{"formula": "bare, unpassivated amorphous InGaZnO4", "case": "Si atom (bonded to 2 N and 2 C) of intact adsorbed SiMe2(NMe2)2, surface coverage 0.86 nm⁻²", "xc": "r2SCAN ΔSCF on r2SCAN+rVV10 geometries", "remark": "not checked against measurements; one small patch, and a learned potential made the glass", "change in Si 2p3/2 binding energy from that of Si bonded to 2 N and 2 C in bis(dimethylamino)dimethylsilane (BDMADMS) vapour [eV]": 1.97, "initial-state part of the Si 2p3/2 shift (relative to Si bonded to 2 N and 2 C in gaseous SiMe2(NMe2)2) [eV]": 3.02, "final-state (screening) part of the Si 2p3/2 shift (relative to Si bonded to 2 N and 2 C in gaseous SiMe2(NMe2)2) [eV]": -1.05}
{"formula": "SO2 adsorbed on amorphous SiO2 with 4.1 OH per nm²", "case": "coverage 0.69 per nm², reacted: 1 of its O on 1 Si, its S on 1 O, inserted into a surface bond, and in the surface 1 Si-O bond opened", "xc": "rev-vdW-DF2//r2SCAN+rVV10", "remark": "the same calculation in r2SCAN+rVV10 missed its lab check; one small patch, and a learned potential made the glass; the surface is metastable, as it has a lower form; other products may be lower", "ΔE_ads, reactive, from the gas phase (exothermic < 0) [eV]": -0.66}
{"formula": "non-crystalline HfO2 with 6.7 surface OH groups per square nanometer", "case": "reaction OH* + aniline → NHPh* + H2O, surface cell area 1.19 nm²", "xc": "r2SCAN+rVV10", "remark": "one patch of a glass that a learned potential made", "interatomic distance across the newly formed Hf–N bond in the relaxed product [Å]": 2.12}
{"formula": "elementary step CH3C(CH2)C(CH3)CH2O* + O* → CH3C(CH2)C(CH3)CHO* + OH* on Ru(10-15)", "xc": "rev-vdW-DF2", "C-H bond length in the transition state (breaking bond) [Å]": 1.35, "d_TS(H-O), forming bond [Å]": 1.24, "modulus of the imaginary harmonic frequency of the transition structure on a rigid slab [cm^-1]": 1230, "transition-state net Bader charge of the adsorbate [e]": -1.21, "ZPE difference between transition state and initial state [eV]": -0.15}